r²SCAN predicts that ScIn3O6 [Ia-3] has a cell volume per atom of 13 Å³ per atom.
r2SCAN+rVV10 predicts that YBiIrSe5 [P-3m1] has a cell volume per atom of 25 Å³ per atom.